Within PBEsol + transition-state theory with r²SCAN vibrations, tetragonal Al<sub>4</sub>Ca [I4/mmm] (0.2 at.% Ca-rich) (remark: the same calculation in r2SCAN missed its lab check on diffusion in compounds; a lower path may exist) is found to have a Arrhenius activation energy at 300 °C of the net-transport (not tracer) diffusivity of Ca (in the basal plane) of 1.35 eV, a log10 of the net-transport (not tracer) diffusivity of Ca in cm²/s at 100 °C (in the basal plane) of -22.8, a log10 of the net-transport (not tracer) diffusivity of Ca in cm²/s at 300 °C (in the basal plane) of -16.3 and a log10 of the net-transport (not tracer) diffusivity of Ca in cm²/s at 400 °C (in the basal plane) of -14.5.